Calculated properties

a SnSSe (S-Sn-Se from the bottom) on ZrSe2 bilayer with both layers on AbC sites (sites labeled bottom to top, uppercase for anions and lowercase for cations, strained to the same lattice parameter) was studied in rev-vdW-DF2 (remark: not checked against measurements), where its ΔV (top vacuum − bottom vacuum) equals 192.1 mV, its interlayer shear frequency ωS in the rigid-layer model equals 19.5 1/cm and its rigid-layer breathing mode frequency equals 32.2 1/cm.
Within rev-vdW-DF2, a single GaSe-type AlSe layer on a single PtSe2 layer in antiparallel orientation and AbC AccA registry (sites labeled bottom to top, uppercase for anions and lowercase for cations, strained to the same lattice parameter) (remark: not checked against measurements) is found to have a ΔV (top vacuum − bottom vacuum) of 271.0 mV, an interlayer shear frequency ωS in the rigid-layer model of 16.1 1/cm and a rigid-layer breathing mode frequency of 26.9 1/cm.
Within optB86b-vdW, a parallel bilayer of CdI2-type ZnBr2 on HfSe2 in AbC BcA stacking (sites labeled bottom to top, uppercase for anions and lowercase for cations, strained to the same lattice parameter) (remark: not checked against measurements) is found to have a ΔV (top vacuum − bottom vacuum) of 51.5 mV, an interlayer shear frequency ωS in the rigid-layer model of 11.4 1/cm and a rigid-layer breathing mode frequency of 27.7 1/cm.
Within optB86b-vdW, a bilayer of GaSe-type Ga2SSe (S-Ga-Ga-Se from the bottom) on H-MoTe2 in AbA AccA stacking (sites labeled bottom to top, uppercase for anions and lowercase for cations, strained to the same lattice parameter) (remark: not checked against measurements) is found to have a ΔV (top vacuum − bottom vacuum) of 261.6 mV.